First-principles data

Task: estimate the PBE0@PBE result for the (10-10) surface of lonsdaleite (C) (space group P63/mmc) (17.4 Å film, hydrogen-capped).
Answer: electron affinity 0.50 eV

Q: What does DFT (r2SCAN) give for a sheet of 2H-WTe2 (space group P63/mmc) (4 layers)?
A: The electron affinity is 3.73 eV.

Task: estimate the DFT (PBE) result for a (001) slab of Cd1 O3 Sn1 (space group Pnma, no. 62) (11.1 Å slab).
Answer: electron affinity 5.94 eV

Q: What does SCAN give for a (11-20) slab of As1 I1 Mg2 (space group P3m1, no. 156) (6.2 Å slab)?
A: The electron affinity is 3.80 eV.